We ran LAK on r2SCAN geometries on a Zn atom (bonded to 4 O and 1 H; to 4 O without the defect; 1.71 Å from the defect) at interstitial H (charge -1; as H on metal; nearest metals Ga at 1.5 Å, Zn at 1.7 Å, Ga at 2.9 Å, Ga at 3.3 Å and Ga at 3.4 Å) in a-InGaZnO (In:Ga:Zn = 1:4:1) (remark: such values missed their lab check; a learned potential made the glass; usually not the lowest form at this charge) and found that its ⁶⁷Zn C_Q is 8.1 MHz.
When the C_{i} defect in ordered PbZr0.5Ti0.5O3 (space group R3m) is calculated with r2SCAN, the Bader charge of the C atom in charge state +4 is 2.28 e and the Bader charge of the C atom in charge state -2 is -0.66 e.
When gaseous CoMe(CO)3 (name: tricarbonyl(methyl)cobalt) is calculated with PBE0-D3(BJ)//ωB97X-D3(BJ) (remark: a ground state's spin is unsure), the Eel(S = 1) − Eel(S = 0) is 0.11 eV.
When the Mo_{Au} defect in Au is calculated with RPBE (remark: the same calculation in PBEsol missed its lab check), the isotropic elastic dipole (positive for lattice expansion) is -0.6 eV.
We ran r2SCAN+rVV10 on a free-standing α-Al2O3(0001) thin film (corundum, R-3c, 8 cation layers) (indexed in a 4.8 × 4.8 × 13.0 Å basis, double-sided NH3 adsorption, 1 per side per 20 Å² cell) (remark: not checked against measurements; sensitive to the arrangement of H; the k-mesh can miss a band edge) and found that its EA (bulk band edge, mean of both faces) is -4.34 eV.
We ran r2SCAN+rVV10 on rock salt Al0.67Sc0.33N with Be on 12.5% of the cation sites and compensating vacancies on 4.17% of the N sites (stress-free, one quasi-random Al26Sc16Be6N46 cell) (remark: the same calculation in HSE06 missed its lab check) and found that its calculated Eg (counting any defect levels) is 1.98 eV.
We ran PBEsol on HSE06 geometries on the Ag_{Si} defect in Si (charge -1, spin 1, about C3v symmetry, nucleus: Si with 4 Si at 2.32 to 2.36 Å, 3.82 Å from the atom with the most spin, mean of 3 alike) (remark: the ground state is unsure) and found that its local spin population from Voronoi analysis is 0.017 electrons.
We ran rev-vdW-DF2 on PdP3 (space group Im-3) and found that its highest phonon wavenumber, LO-TO splitting not included is 432 cm⁻¹, its phonon zero-point energy is 0.047 eV/atom and its vibrational contribution to the molar entropy at 298 K, per mole of formula units is 97.6 J/(mol K).